ordered GaAs0.5Sb0.5 (space group P3m1), (11-20) facet, film thickness 10.6 Å
functional: DFT-PBE
ionization energy: 4.78 eV

ordered Ga0.5Al0.5P0.5Sb0.5 (space group Cm), neutral Sb vacancy (V(Sb)), -1.5% biaxial epitaxial strain on (10-10) (ordered-phase indexing), 36-atom simulation cell, elemental phases as reference
functional: DFT (LDA)
remark: doubtful: it includes the strain energy of another functional's geometry
E_f: 2.24 eV

CoNiCu (space group I4mm)
functional: DFT (r2SCAN)
computed electronic band gap: 0.00 eV

Nb3Ir (space group Pm-3n), neutral Nb antisite on the Ir site (Nb(Ir)), 32-atom supercell
functional: SCAN
DOS within ~0.4 eV of EF: 0.681 states/eV per atom

NbSiC2 (space group P3m1), (11-20) facet, film thickness 6.4 Å
functional: DFT-PBEsol
remark: doubtful: it includes the strain energy of another functional's geometry
surface formation energy: 2.06 J m⁻²

HfTi3O8 (space group Immm)
functional: PBE+U+D3(BJ)
computed electronic band gap: 2.30 eV

IrAsI (space group P3m1), atomically thin sheet, 2-layer-thick film
functional: PBE+D3(BJ)
DOS within ~0.2 eV of EF: 0.631 states/eV per atom

Ta2TiMoC2 (space group P3m1), Nb substituting for Ti, 1 in 4
functional: DFT (r2SCAN)
lattice parameter a: 3.084 Å
lattice parameter c: 9.708 Å
⟨dNN⟩ (dopant site, 3-fold coordination): 2.168 Å
ΔV_atom/V_atom: 0.575 %